PBEsol gives ordered TiPtSi<sub>0.5</sub>Ge<sub>0.5</sub> [P-4m2] (-3.6% strain applied along the [100] axis) an energy relative to the unstrained cell of 12.71 meV/atom and a uniaxial stress, positive in tension of -6.372 GPa.
PBE+D3(BJ) predicts that Nb2WMoS8 [P3m1] (+2% biaxial strain in the (0001) plane) has an energy relative to the unstrained cell of 10.84 meV/atom and a mean in-plane stress, positive in tension of 4.957 GPa.
MACE-MPA-0 (machine-learned potential) predicts that SnSiGe2 [R3m] (-0.8% biaxial strain in the (0001) plane) has an energy relative to the unstrained cell of 1.200 meV/atom and a mean in-plane stress, positive in tension of -0.962 GPa.
MACE-MPA-0 (machine-learned potential) predicts that ordered Al<sub>0.5</sub>In<sub>1.5</sub>SbBi [Fmm2] (-2% strain applied along the [010] axis) (remark: doubtful: it relaxed to a cell whose proportions differ from the given one's by over 8%) has an energy relative to the unstrained cell of 0.763 meV/atom and a uniaxial stress, positive in tension of -0.386 GPa.
PBEsol gives a sheet of In2GaSe2S (-0.75% uniaxial strain along a shortest lattice vector) an energy relative to the unstrained cell of 0.367 meV/atom and a uniaxial stress, positive in tension of -0.440 N/m.
PET-OMat-S (machine-learned potential) gives ordered Hf<sub>0.5</sub>Zr<sub>0.25</sub>Ti<sub>0.25</sub>O<sub>2</sub> [Cmmm] ((010) biaxial strain, ε = -2.4%) an energy relative to the unstrained cell of 24.78 meV/atom and a mean in-plane stress, positive in tension of -14.17 GPa.
LDA gives Al<sub>3</sub>P<sub>2</sub>As [P3m1] (-0.75% strain applied along the [0001] axis) an energy relative to the unstrained cell of 0.540 meV/atom and a uniaxial stress, positive in tension of -1.110 GPa.
AM05 gives Ag3Sb [P-6m2] (-1% biaxial strain in the (0001) plane) an energy relative to the unstrained cell of 1.689 meV/atom and a mean in-plane stress, positive in tension of -1.554 GPa.
PBEsol gives PbSi5 [C2/m] (+2% biaxial strain in the (010) plane) an energy relative to the unstrained cell of 8.178 meV/atom and a mean in-plane stress, positive in tension of 2.742 GPa.
PBE gives a 2D sheet of NbOBrI (+3% equibiaxial in-plane strain) an energy relative to the unstrained cell of 12.64 meV/atom and a mean in-plane stress, positive in tension of 1.789 N/m.
MACE-MPA-0 (machine-learned potential) gives PtPdSi<sub>2</sub> [Pmc2<sub>1</sub>] ((010) biaxial strain, ε = +2.4%) an energy relative to the unstrained cell of 11.09 meV/atom and a mean in-plane stress, positive in tension of 4.768 GPa.
rigid-ion Morse (force field) gives ordered Sn<sub>0.5</sub>Si<sub>0.5</sub>O<sub>2</sub> [Cmmm] ([100]–[010] shear strain: +6.75%) an energy relative to the unstrained cell of 15.17 meV/atom and a shear stress of 7.135 GPa.